Simulation summary

| Crystal | Symmetry | Case | Method | Result |
|---|---|---|---|---|
| orthorhombic MnVHf | Imma | +2% [001] uniaxial strain, lateral dimensions fixed | LAK | density of states N(E) averaged over approximately E_F ± 0.2 eV 0.493 states/eV per atom |
| orthorhombic Pt₂Fe₃Re₃ | Amm2 | uniaxial [001] strain of -1.5% | PBE | density of states N(E) averaged over approximately E_F ± 0.2 eV 0.820 states/eV per atom; near-E_F spin polarization 27.46 %; maximum spin magnetic moment on a single atom 1.952 μ_B |
| monoclinic AlMo₄Mg | C2/m | -1.2% equibiaxial strain in (001) | PBEsol | density of states N(E) averaged over approximately E_F ± 0.2 eV 0.773 states/eV per atom; energy relative to the unstrained structure 3.837 meV atom⁻¹; avg. in-plane stress (+ = tension) -3.008 GPa |
| orthorhombic TiMo₂ZrSi₄ | Pmm2 | - | LAK | density of states N(E) averaged over approximately E_F ± 0.2 eV 0.436 states/eV per atom |